DFT results

## BaZn(CO3)2 in I-42d, tetragonal
r2SCANh results
atomic volume: 13.6 Å^3/atom

## KCr2F6 in I-4m2, tetragonal
r2SCAN+U results
atomic volume: 14.3 Å^3/atom